Calculations on Pr2CuFeO6 in P21/c, #14 with r2SCAN+U+rVV10 (remark: 4f moments left out) yield a maximum on-site magnetic moment of 3.76 Bohr magnetons, a saturation magnetisation μ_0M_s of 0.30 T and a min(E_non-FM) − EFM of -218 meV per magnetic atom. With r2SCAN+rVV10, we obtain for CaMnSe2 in P3m1, #156 a maximum on-site magnetic moment of 4.21 Bohr magnetons, a saturation magnetisation μ_0M_s of 0.00 T and a min(E_non-FM) − EFM of -55 meV per magnetic atom. Calculations on Gd2CoOs3Ge4 in P-4m2, #115 with r²SCAN (remark: the magnetic order is undecided) yield a maximum on-site magnetic moment of 7.10 Bohr magnetons, a saturation magnetisation μ_0M_s of 0.00 T, an absolute DOS spin polarization at EF of 0.00 % and a min(E_non-FM) − EFM of -2 meV per magnetic atom. With r²SCAN, we obtain for Fe7Pt in Im-3m, #229 a maximum on-site magnetic moment of 2.95 Bohr magnetons, a saturation magnetisation μ_0M_s of 2.33 T, an absolute DOS spin polarization at EF of 24 % and a min(E_non-FM) − EFM of 188 meV per magnetic atom. With r2SCAN+U, we obtain for Li2MnGeO4 in Pmn21, #31 a maximum on-site magnetic moment of 4.07 Bohr magnetons, a saturation magnetisation μ_0M_s of 0.00 T and a min(E_non-FM) − EFM of -4 meV per magnetic atom. Calculations on ZrMnSi2 in Immm, #71 with r²SCAN yield a maximum on-site magnetic moment of 2.45 Bohr magnetons, a saturation magnetisation μ_0M_s of 0.00 T, an absolute DOS spin polarization at EF of 0.00 % and a min(E_non-FM) − EFM of -40 meV per magnetic atom. With r²SCAN, we obtain for BiTiRuO6 in P312, #149 a maximum on-site magnetic moment of 1.54 Bohr magnetons, a saturation magnetisation μ_0M_s of 0.00 T and a min(E_non-FM) − EFM of -32 meV per magnetic atom. With r²SCAN, we obtain for Ni3FeS4 in P-43m, #215 a maximum on-site magnetic moment of 2.26 Bohr magnetons, a saturation magnetisation μ_0M_s of 0.01 T, an absolute DOS spin polarization at EF of 69 % and a min(E_non-FM) − EFM of 16 meV per magnetic atom. With r²SCAN, we obtain for hexagonal perovskite Ba3ErMn2O9 (remark: 4f moments left out) a maximum on-site magnetic moment of 2.20 Bohr magnetons, a saturation magnetisation μ_0M_s of 0.28 T, an absolute DOS spin polarization at EF of 100 % and a min(E_non-FM) − EFM of 4 meV per magnetic atom. With r²SCAN, we obtain for Tc2FeAl3 in Pmmm, #47 a maximum on-site magnetic moment of 2.61 Bohr magnetons, a saturation magnetisation μ_0M_s of 0.00 T, an absolute DOS spin polarization at EF of 0.00 % and a min(E_non-FM) − EFM of -34 meV per magnetic atom. With r²SCAN, we obtain for Mn3Ga2O8 in C2/m a maximum on-site magnetic moment of 3.26 Bohr magnetons, a saturation magnetisation μ_0M_s of 0.00 T and a min(E_non-FM) − EFM of -1 meV per magnetic atom. Calculations on Y2Fe3Al in R-3m, #166 with r²SCAN yield a maximum on-site magnetic moment of 2.59 Bohr magnetons, a saturation magnetisation μ_0M_s of 0.00 T, an absolute DOS spin polarization at EF of 0.00 % and a min(E_non-FM) − EFM of -83 meV per magnetic atom.